First-principles data

| formula | symmetry | functional | ΔHf [eV per atom] |
|---|---|---|---|
| Zr4TiHfN6 | P3m1, trigonal | SevenNet-0 (machine-learned potential) | -1.72 |